Simulation summary

According to HSE06, a (11-20)-oriented rhombohedral AuPd$_2$RhMg$_4$ surface (space group R-3m) (thickness t = 11.1 Å) has a density of electronic states g(E) within roughly 0.2 eV on either side of the Fermi level of 0.295 states/eV per atom.
According to PBEsol, a (010)-oriented orthorhombic NbTi$_5$ surface (space group Amm2) (thickness t = 6.5 Å) has a density of electronic states g(E) within roughly 0.2 eV on either side of the Fermi level of 1.569 states/eV per atom.
At the r²SCAN level, a thin (001)-oriented layer of AlCu$_3$Ag$_2$ (thickness ≈ 13 Å, indices referred to the ordered cell, Pt substituted for the outermost Ag) shows a density of electronic states g(E) within roughly 0.2 eV on either side of the Fermi level of 0.343 states/eV per atom.
At the PBEsol level, Ti3CuZn2 (space group P4/mmm) shows a density of electronic states g(E) within roughly 0.2 eV on either side of the Fermi level of 1.162 states/eV per atom.
According to HSE06, the (010) surface of WMo (space group Amm2) (6.7 Å film) (remark: doubtful) has a density of electronic states g(E) within roughly 0.2 eV on either side of the Fermi level of 0.691 states/eV per atom.
At the MS1 level, a (11-20)-oriented hexagonal AuLaSi surface (space group P-6m2) (thickness t = 4.3 Å) shows a density of electronic states g(E) within roughly 0.2 eV on either side of the Fermi level of 0.654 states/eV per atom.
According to r²SCAN, the (110) surface of HfPdNi (space group I4mm) (6.9 Å film) has a density of electronic states g(E) within roughly 0.2 eV on either side of the Fermi level of 0.599 states/eV per atom.
At the HSE06 level, a (001)-oriented monoclinic PdFeSb$_4$ surface (space group P2$_1$/c) (thickness t = 6.4 Å) shows a density of electronic states g(E) within roughly 0.2 eV on either side of the Fermi level of 0.306 states/eV per atom, a spin polarization around the Fermi energy of 3.97 % and a largest single-site spin moment (m$_{max}$) of 2.776 μ_B.
At the r²SCAN level, a (100)-oriented tetragonal ScLa$_2$Mg$_5$ surface (space group I4/mmm) (thickness t = 12.5 Å) (remark: doubtful: the cell's symmetry or starting geometry may have kept it from a lower structure) shows a density of electronic states g(E) within roughly 0.2 eV on either side of the Fermi level of 0.964 states/eV per atom.
At the PBEsol level, a (10-10)-oriented hexagonal In$_3$CuRh$_2$La$_3$ surface (space group P-62m) (thickness t = 6.5 Å) shows a density of electronic states g(E) within roughly 0.2 eV on either side of the Fermi level of 0.697 states/eV per atom.
At the HSE06 level, a (10-11)-oriented rhombohedral Sn$_4$Ti$_6$Hf surface (space group R-3m) (thickness t = 14.3 Å) shows a density of electronic states g(E) within roughly 0.2 eV on either side of the Fermi level of 0.623 states/eV per atom.
At the r²SCAN level, the (110) surface of TiNb2Ru3 (space group P4/mmm) (8.6 Å film) shows a density of electronic states g(E) within roughly 0.2 eV on either side of the Fermi level of 0.744 states/eV per atom.
According to r²SCAN, a (110)-oriented tetragonal Au$_3$Nb$_2$ surface (space group I4/mmm) (thickness t = 4.1 Å) has a density of electronic states g(E) within roughly 0.2 eV on either side of the Fermi level of 1.147 states/eV per atom.
At the HSE06 level, the (110) surface of Ca3Mg2Al (space group P4/mmm) (8.1 Å film) shows a density of electronic states g(E) within roughly 0.2 eV on either side of the Fermi level of 0.580 states/eV per atom.
According to PBEsol, a (100)-oriented tetragonal Ag$_2$SrSbAs surface (space group P4/nmm) (thickness t = 11.5 Å) has a density of electronic states g(E) within roughly 0.2 eV on either side of the Fermi level of 0.471 states/eV per atom.
At the optB86b-vdW level, a (0001)-oriented hexagonal Ag$_3$Te surface (space group P6$_3$/mmc) (thickness t = 9.5 Å) shows a density of electronic states g(E) within roughly 0.2 eV on either side of the Fermi level of 0.238 states/eV per atom.
At the r²SCAN+SOC level, hexagonal Hf$_2$CSb (space group P6$_3$/mmc) shows a density of electronic states g(E) within roughly 0.2 eV on either side of the Fermi level of 0.446 states/eV per atom.
According to r²SCAN, a (100)-oriented orthorhombic Ni$_2$La$_3$Ge$_2$ surface (space group Immm) (thickness t = 6.4 Å) has a density of electronic states g(E) within roughly 0.2 eV on either side of the Fermi level of 0.808 states/eV per atom.
At the r²SCAN level, a (001)-oriented orthorhombic Mo$_6$W$_5$Ta surface (space group Immm) (thickness t = 20.1 Å) (remark: doubtful) shows a density of electronic states g(E) within roughly 0.2 eV on either side of the Fermi level of 0.558 states/eV per atom.
According to LDA, tetragonal VYGe (space group P4/nmm) has a density of electronic states g(E) within roughly 0.2 eV on either side of the Fermi level of 1.219 states/eV per atom and a largest single-site spin moment (m$_{max}$) of 0.000 μ_B.
According to PBEsol, the (110) surface of Mg3Y2Sc (space group P4/mmm) (5.2 Å film) has a density of electronic states g(E) within roughly 0.2 eV on either side of the Fermi level of 1.366 states/eV per atom.
At the HISS level, monoclinic Zn$_3$Cu$_2$Au$_4$ (space group C2/m) shows a density of electronic states g(E) within roughly 0.2 eV on either side of the Fermi level of 0.221 states/eV per atom.
According to rev-vdW-DF2, the (010) surface of La2PdGe2 (space group C2/m) (8.8 Å film) has a density of electronic states g(E) within roughly 0.2 eV on either side of the Fermi level of 0.689 states/eV per atom.
At the r²SCAN level, monoclinic Al$_4$Cu$_2$Co (space group C2/m) shows a density of electronic states g(E) within roughly 0.2 eV on either side of the Fermi level of 0.458 states/eV per atom.